Simulation summary

crystal  symmetry  system  method  result
ordered ZnS0.5Se0.5  P-4m2  -  PET-OMat-S+D3(BJ) (machine-learned potential)  shear modulus (Hill average) 30.67 GPa; Young's modulus (Hill average) 80.21 GPa; elastic constant C11 120.5 GPa; elastic constant C12 31.87 GPa; elastic constant C13 56.68 GPa; elastic constant C33 93.56 GPa
ferroelectric LiTaO3  R3c  [11-20] axis strained uniaxially by -1%  CHGNet 0.3.0 (machine-learned potential)  energy relative to the unstrained cell 0.500 meV/atom; uniaxial stress, positive in tension -1.420 GPa